ωB97M-V//ωB97X-D3(BJ) run on gas-phase elimination of an atomic hydrogen anion from SiH2(PH3)⁻ to leave SiH(PH3) (remark: not checked against measurements) finished: dissociation energy (T = 0 K) = 2.53 eV
ωB97M-V//ωB97X-D3(BJ) run on gas-phase Cu–S bond cleavage in CuS⁻ yielding Cu⁻ + S (remark: not checked against measurements) finished: dissociation energy (T = 0 K) = 3.78 eV
ωB97M-V//ωB97X-D3(BJ) run on gas-phase dissociation GaMe2Br⁺ → GaMeBr + CH3⁺ (remark: not checked against measurements) finished: dissociation energy (T = 0 K) = 3.59 eV
ωB97M-V//ωB97X-D3(BJ) run on gas-phase dissociation SeEtF⁻ → SeF⁻ + C2H5 (remark: not checked against measurements) finished: dissociation energy (T = 0 K) = 1.32 eV
ωB97M-V//ωB97X-D3(BJ) run on bond cleavage in gaseous MoHF2⁻ yielding MoF2⁻ and a neutral H atom (remark: not checked against measurements; a ground state's spin is unsure) finished: dissociation energy (T = 0 K) = 2.75 eV
ωB97M-V//ωB97X-D3(BJ) run on gas-phase unimolecular decomposition of the SnHBr3 cation to SnBr3 + H⁺ (remark: not checked against measurements) finished: dissociation energy (T = 0 K) = 6.17 eV
ωB97M-V//ωB97X-D3(BJ) run on the gas-phase dissociation BiMe⁻ → Bi + CH3⁻ (remark: not checked against measurements) finished: dissociation energy (T = 0 K) = 2.84 eV
ωB97M-V//ωB97X-D3(BJ) run on gas-phase elimination of an atomic bromine anion from SiClBr2⁻ to leave SiClBr (remark: not checked against measurements) finished: dissociation energy (T = 0 K) = 1.89 eV
ωB97M-V//ωB97X-D3(BJ) run on gas-phase dissociation RuCp(SiH3)(CO)2⁺ → RuCp(SiH3)(CO)⁺ + CO (remark: not checked against measurements) finished: dissociation energy (T = 0 K) = 1.21 eV
ωB97M-V//ωB97X-D3(BJ) run on gas-phase dissociation SiH2(OiPr)⁻ → SiH2 + OiPr⁻ (remark: not checked against measurements) finished: dissociation energy (T = 0 K) = 3.29 eV
ωB97M-V//ωB97X-D3(BJ) run on splitting of a free, rearranged GeH3F⁺ ion into neutral GeH2F and a singly charged hydrogen cation (remark: not checked against measurements) finished: dissociation energy (T = 0 K) = 6.94 eV
ωB97M-V//ωB97X-D3(BJ) run on the gas-phase dissociation Hacac⁻ → acac + H⁻, parent molecule: acetylacetone (enol), acac: the neutral radical of the acetylacetonato ligand (remark: not checked against measurements; more diffuse functions might bind the anion more; the ion is at best metastable; a dipole-bound anion wouldn't show in this basis) finished: dissociation energy (T = 0 K) = 3.09 eV
ωB97M-V//ωB97X-D3(BJ) run on gas-phase dissociation GeMe3(iPr)⁺ → GeMe2(iPr)⁺ + CH3 (remark: not checked against measurements) finished: dissociation energy (T = 0 K) = 1.40 eV
ωB97M-V//ωB97X-D3(BJ) run on the gas-phase dissociation Ge(O)H⁻ → GeO + H⁻ (remark: not checked against measurements) finished: dissociation energy (T = 0 K) = 2.04 eV
ωB97M-V//ωB97X-D3(BJ) run on bond cleavage in gaseous WHF5⁻ yielding WF5⁻ and a neutral H atom (remark: not checked against measurements) finished: dissociation energy (T = 0 K) = 2.73 eV
ωB97M-V//ωB97X-D3(BJ) run on unimolecular decomposition of the free ZrCl2(OH) cation to Cl + ZrCl(OH)⁺ (remark: not checked against measurements) finished: dissociation energy (T = 0 K) = 4.62 eV
ωB97M-V//ωB97X-D3(BJ) run on gas-phase dissociation CF3CF2CHF2⁻ (much stretched) → n-C3F7 + H⁻, parent molecule: 1,1,1,2,2,3,3-heptafluoropropane (remark: not checked against measurements; the ion is at best metastable) finished: dissociation energy (T = 0 K) = 3.38 eV
ωB97M-V//ωB97X-D3(BJ) run on bond cleavage in isolated SnBr⁻ to give Sn + Br⁻ (remark: not checked against measurements; an atom's spin-orbit lowering may be too small) finished: dissociation energy (T = 0 K) = 1.42 eV
ωB97M-V//ωB97X-D3(BJ) run on the gas-phase dissociation AlH(NHtBu)⁺ → AlH + NHtBu⁺ (rearranged) (remark: not checked against measurements) finished: dissociation energy (T = 0 K) = 1.51 eV
ωB97M-V//ωB97X-D3(BJ) run on gas-phase dissociation InMe2F⁺ → InMe2⁺ + F (remark: not checked against measurements) finished: dissociation energy (T = 0 K) = 1.94 eV
ωB97M-V//ωB97X-D3(BJ) run on the gas-phase dissociation Si(nBu)Cl3⁻ → SiCl3⁻ + nBu (remark: not checked against measurements) finished: dissociation energy (T = 0 K) = 1.21 eV
ωB97M-V//ωB97X-D3(BJ) run on the gas-phase dissociation Mo(PF3)4⁻ → Mo(PF3)3 + PF3⁻ (remark: not checked against measurements) finished: dissociation energy (T = 0 K) = 4.05 eV
ωB97M-V//ωB97X-D3(BJ) run on gas-phase dissociation HfF(NMe2)2⁻ → HfF(NMe2)⁻ + NMe2 (remark: not checked against measurements) finished: dissociation energy (T = 0 K) = 3.77 eV
ωB97M-V//ωB97X-D3(BJ) run on gas-phase unimolecular decomposition of the TiFCl cation to TiCl + F⁺ (remark: not checked against measurements) finished: dissociation energy (T = 0 K) = 15.84 eV